formula	space group	functional	result
tetragonal La₁₄ScAl intermetallic	P4/mmm, no. 123	DFT (r2SCAN)	stiffness matrix element C11 55.5 GPa; stiffness matrix element C12 9.7 GPa; stiffness matrix element C13 19.4 GPa; stiffness matrix element C33 37.9 GPa; stiffness matrix element C44 22.8 GPa; stiffness matrix element C66 12.6 GPa
tetragonal TiMoZn₆ intermetallic	P4/mmm, no. 123	DFT (r2SCAN)	first-neighbor distance r(Mo–Zn) 2.71 Å; first-neighbor distance r(Ti–Zn) 2.71 Å; shortest Zn–Zn distance 2.71 Å
NiAs-type CoSe	P63/mmc	hybrid DFT (HSE06)	calculated VBM–CBM gap 0.00 eV
rhombohedral Y₂CoZn₁₆ intermetallic	R3m, no. 160	DFT (r2SCAN)	logarithmic derivative of the magnetic moment with respect to volume 0.55; inverse volume compressibility 95.6 GPa
rhombohedral CaAgAl₂ intermetallic	R3̄m, no. 166	DFT (r2SCAN)	Ca 3d partial density of states at the Fermi level per eV per Ca atom 0.39; Ag 4d partial density of states at the Fermi level per eV per Ag atom 0.067; Al 3p partial density of states at the Fermi level per eV per Al atom 0.33
tetragonal HfNb₄Sb₄ (hafnium niobium antimonide)	I4/m, no. 87	DFT (r2SCAN)	imaginary dielectric function ε2 (interband only) at 3 eV 15; imaginary dielectric function ε2 (interband only) at 5 eV 11
orthorhombic HfZrSi₂ (hafnium zirconium silicide)	Pmc2₁, no. 26	DFT (r2SCAN)	shortest Si–Si distance 2.46 Å; first-neighbor distance r(Hf–Si) 2.72 Å; first-neighbor distance r(Zr–Si) 2.72 Å
monoclinic Y₃Cu₄Si₂ (yttrium copper silicide)	C2/m, no. 12	DFT (r2SCAN)	Y 4d partial density of states at the Fermi level per eV per Y atom 0.62; Cu 3d partial density of states at the Fermi level per eV per Cu atom 0.066; Si 3p partial density of states at the Fermi level per eV per Si atom 0.20
LaAc3Al4O12	R-3m	r²SCAN shifted to the HSE06 gap	refractive index in the long-wavelength limit 1.99; high-frequency dielectric constant ε∞ 3.97; index of refraction n for 589 nm light 2.02; birefringence Δn at long wavelengths 0.001; Δn(589 nm) 0.001; V-number 54
cubic CaIrAs (calcium iridium arsenide)	P2₁3, no. 198	DFT (r2SCAN)	Vzz at the Ca nucleus 1.23 ×10²¹ V/m²; calcium electric field gradient (EFG) asymmetry parameter 0.00; Ca NQCC (absolute value) 1.22 MHz; highest ν_NQR(Ca) 0.261 MHz; Vzz at the As nucleus 7.18 ×10²¹ V/m²; arsenic electric field gradient (EFG) asymmetry parameter 0.00
In4Ga3Sn	Pc	DFT (r2SCAN)	resistivity × MFP, worst axis 16.4 ×10⁻¹⁶ Ω m²
tetragonal Mn₄Ni₂GeSi	P4̄m2, no. 115	DFT (r2SCAN)	imaginary dielectric function ε2 (interband only) at 0.5 eV 32; imaginary dielectric function ε2 (interband only) at 0.75 eV 33; imaginary dielectric function ε2 (interband only) at 1 eV 28; imaginary dielectric function ε2 (interband only) at 1.25 eV 30; imaginary dielectric function ε2 (interband only) at 1.5 eV 28; imaginary dielectric function ε2 (interband only) at 2 eV 21
hexagonal KYbO₂ (potassium ytterbium oxide)	P6₃/mmc, no. 194	DFT (r2SCAN)	Vzz at the K nucleus -4.80 ×10²¹ V/m²; potassium electric field gradient (EFG) asymmetry parameter 0.00; K NQCC (absolute value) 6.99 MHz; highest ν_NQR(K) 3.50 MHz; Vzz at the O nucleus 0.73 ×10²¹ V/m²; oxygen electric field gradient (EFG) asymmetry parameter 0.00
monoclinic C₈H₁₀Br₂	C2/c, no. 15	r²SCAN + SOC	valence-band spin splitting Δv 0.00 meV; α (VB spin splitting) 0.00 eV Å; spin splitting ΔCB 0.00 meV; linear spin-splitting coefficient of the conduction band 0.00 eV Å
ScGa3N4	Cm	DFT (r2SCAN)	density of states effective mass for electrons 0.22 m_0; effective density of states at the conduction band edge at room temperature 2.6e+18 cm^-3; energy offset of the second conduction band from the first 1.71 eV; hole effective mass mp* 1.8 m_0; hole DOS effective mass 3.4 m_0; Nv at room temperature 1.6e+20 cm^-3
monoclinic Li(NH₃)₂Cl	C2/c, no. 15	r²SCAN+rVV10 shifted to the HSE06 gap	refractive index along c* at a wavelength of 589 nm 1.53; refractive index along the a axis at 589 nm 1.55; refractive index at 589 nm for light polarized along b 1.55